Simulation summary

NiAl2O4 [I41/amd], Cl_{O}, 1 in 16 | DFT-HSE06 | density of states within about 0.4 eV of the Fermi level: 0.000 states/eV per atom | net spin moment of the cell: 7 μB | largest spin moment on one atom: 1.742 μB
Zr3Mn3Ge2Si [P-62m] | DFT-PBEsol | lattice constant a: 6.557 Å | lattice constant c: 3.775 Å | density: 7.229 g/cm³ | mean distance to the nearest neighbour: 2.553 Å | shortest distance between two atoms: 2.423 Å
ordered Hg0.25Zn0.75Se0.75Te0.25 [Pm] | DFT (LDA) | formation energy: -0.38 eV per atom
Zr5S4 [I4/m] | DFT-PBEsol | volume: 19.9 Å³ per atom
Sc5HfN4(100) surface [C2/m], 6.7 Å film | DFT-PBEsol | work function: 2.82 eV
SrRh2Sn2 [Cmme], In substituting for Sn (5-fold site), 1 in 12 | DFT-r2SCAN | substitution energy: 0.43 eV
Zn2PSb2As [Cc] | DFT-r2SCAN | mean distance from Sb to its 4 nearest neighbours: 2.618 Å | mean distance from As to its 4 nearest neighbours: 2.411 Å
PbBiSbO6 [P312] | optB88-vdW | formation energy: -1.20 eV per atom
ZrPd12Bi3 [P4/mmm], neutral O interstitial, 32-atom cell | DFT-r2SCAN | density of states within about 0.4 eV of the Fermi level: 0.475 states/eV per atom
MgHfBi(100) surface [P4/nmm], 10.8 Å film | DFT-HSE06 (remark: doubtful: it includes the strain energy of another functional's geometry) | surface energy: 1.13 J/m²
Mg5Zn4Al4 [P-1], neutral Al_{Zn}, 26-atom cell, from the pure elements | DFT-r2SCAN | formation energy: 0.41 eV
CsRbPtC2 [P3m1], (11-20) surface, 8.2 Å film | HLE17 | computed band gap: 1.11 eV
Mg2Pd2In3(100) surface [C2/m], 9.1 Å film | DFT-r2SCAN | density of states within about 0.2 eV of the Fermi level: 0.366 states/eV per atom
Mn2SCl2 [C2/m], neutral Cl_{S}, 30-atom cell | r²SCAN+rVV10 (remark: doubtful) | net spin moment of the cell: 0.000 μB | largest spin moment on one atom: 4.425 μB
RhCo3 [Pm-3m], Cu substituting for Rh, 1 in 8 | DFT-PBEsol | lattice constant a: 3.561 Å | mean distance from the doped site to its 12 nearest neighbours: 2.489 Å | change in volume per atom: -0.725 %
Sc4PtAu3 [Pmmm], neutral Au_{Sc} (next to 8 Au), 32-atom cell | DFT-r2SCAN | mean outward shift of the defect site's first shell of neighbours: 0.294 Å | largest shift of a host atom: 0.407 Å